Σ39 (111) twist grain boundary in fcc Al
functional: r2SCAN meta-GGA
shortest Al-Al distance: 2.65 Å